Formula; Space group; System; Functional; Remark; Result
hexagonal NbSSe; P-6m2; ordered P-6m2 structure with 5% unlike-atom pairs; PBE+D3(BJ); -; volume 20 Å³ per atom
CGe4Si7; Cm; -; r2SCAN; -; bulk modulus 95 GPa
trigonal Cd8SSe4Te3; P3m1; (0001) biaxial strain, ε = +0.5%; PBE; -; volume 32 Å³ per atom
InBNAs; R3m; -; r2SCAN; doubtful: it includes the strain energy of another functional's geometry; energy of formation -0.2 eV per atom
monoclinic Zn2MgBe2O5; Cm; (001) biaxial strain, ε = -1.5%; PBEsol; -; volume 9 Å³ per atom
KFe2Al9; P6/mmm; -; PBE; -; energy of formation -0.2 eV per atom
cubic BN; -; -; LDA; -; hole mass (harmonic mean over directions) 0.527 m_e
rhombohedral In2NP; R3m; -; r2SCAN; -; energy of formation -0.1 eV per atom
trigonal Sn4S7Se; P3m1; uniaxial strain ∥ [0001]: +4.5%; PBE+D3(BJ); -; "lattice constant a 3.678 Å; lattice constant c 24.42 Å; density 4.518 g/cm³; mean distance to the nearest neighbour 2.597 Å; shortest distance from Se to its first shell of neighbours 2.687 Å; longest distance from Se to its first shell of neighbours 2.687 Å"
rhombohedral NbLiSe3; R3c; -; SevenNet-0+D3(BJ) (machine-learned potential); -; volume 21 Å³ per atom
orthorhombic NbMg2; Fddd; -; PBEsol; -; "lattice constant a 5.350 Å; lattice constant b 8.766 Å; lattice constant c 21.72 Å; density 3.691 g/cm³; mean distance to the nearest neighbour 2.775 Å"
Al2PSb; R3m; at 2 GPa; SevenNet-l3i5+D3(BJ) (machine-learned potential); -; volume 24 Å³ per atom